Calculated properties

CHCC adspecies on the Al termination of NiAl(100) / rev-vdW-DF2 / shortest bond from adsorbate C to surface Al: 2.02 Å / longest C-C bond length within the adsorbate: 1.37 Å / C-H bond length within the adsorbate: 1.09 Å
CH3CH(CH2)CH3 adsorbed on Al-terminated D023-ZrAl3(110) / rev-vdW-DF2 / shortest bond from adsorbate C to surface Al: 2.02 Å / C-C bond length within the adsorbate: 1.53 Å